Simulation summary

[PBEsol] TiCuAu (P6/mmm), 1 + 1 superlattice: energy of formation = -0.20 eV per atom
[LAK] orthorhombic ordered Sn₀.₅Si₀.₅O₂ (Cmmm, orthorhombic) (remark: doubtful: it includes the strain energy of another functional's geometry): energy of formation = -2.27 eV per atom
[r2SCAN] monoclinic RbCu₂Cl₂I (P2₁/m, monoclinic): energy of formation = -1.07 eV per atom
[optB88-vdW] Ag2SnAsSe2S2 (P1), 2 + 2 superlattice (remark: doubtful: it includes the strain energy of another functional's geometry): energy of formation = -0.23 eV per atom
[LDA] β-Cr₂N: energy of formation = -0.70 eV per atom [lab value: formation enthalpy = -0.364 eV/atom (298 K)]
[MACE-MPA-0 (machine-learned potential)] orthorhombic Pt₂Pd₂Fe₃Co₃ (Pmn2₁, orthorhombic), superlattice, 2/2 stacking: energy of formation = -0.05 eV per atom
[vdW-DF] trigonal ordered V₂Al₀.₅In₀.₅C (P3̄m1, trigonal), superlattice, 2/2 stacking (remark: doubtful: it includes the strain energy of another functional's geometry): energy of formation = -0.43 eV per atom
[PET-OMAD-S (machine-learned potential)] tetragonal ordered Hf₀.₅Zr₀.₅GeSe₄ (I4̄, tetragonal): energy of formation = -0.66 eV per atom
[rev-vdW-DF2] orthorhombic TaSnS₃Se (Pmc2₁, orthorhombic): energy of formation = -0.64 eV per atom
[HSE06] Ba2AgIrS4 (Amm2), 2 + 2 superlattice: energy of formation = -1.18 eV per atom
[LAK] tetragonal YCoFeSiGe (P4̄m2, tetragonal), superlattice, 1/1 stacking: energy of formation = -0.33 eV per atom
[r2SCAN] tetragonal Hf₂Zr₂C (P4/mmm, tetragonal), superlattice, 1/1 stacking: energy of formation = -0.32 eV per atom
[PET-OMat-S (machine-learned potential)] tetragonal SrAgIn₂Sn (I4mm, tetragonal): energy of formation = -0.37 eV per atom
[PBEsol] Ca2Ni3CuGe2 (P3m1): energy of formation = -0.43 eV per atom
[vdW-DF3-opt1] Hf2Sn (I4/mmm): energy of formation = -0.34 eV per atom
[PET-MAD-S 1.6 (machine-learned potential)] orthorhombic Au₃Sn (Imm2, orthorhombic): energy of formation = 0.02 eV per atom